Computed values

compound & symmetry & system & functional & remark & surface formation energy [J m-2] \\
\hline
Y6Bi17VO36 & P1 & (210) surface & r2SCAN & perhaps lowered by a distortion & 0.45 \\
LaBiOS2 & P4/nmm & (001) surface & r²SCAN+rVV10 & - & 0.29 \\